{"formula": "CSi₉", "sg": "Imm2, #44", "xc": "PBE", "average DOS within approximately ±0.2 eV of the Fermi level [states/eV per atom]": 0.035}
{"formula": "VTiSi₄", "sg": "Amm2, #38", "xc": "PET-OMat-S (machine-learned potential)", "Hill shear modulus [GPa]": 83.48, "aggregate Young's modulus Y (VRH) [GPa]": 209.4}
{"formula": "cubic perovskite BaZrO₃", "case": "P4mm symmetry prior to optimization", "xc": "rigid-ion Morse (force field)", "bulk elastic modulus [GPa]": 180}
{"formula": "MgAgAs-type ScAuSn", "case": "uniaxial strain ε = +3% along [001]", "xc": "PBEsol", "remark": "doubtful: the gap is so narrow that the bands may be crossed or inverted", "calculated E_g (direct) [eV]": 1.237}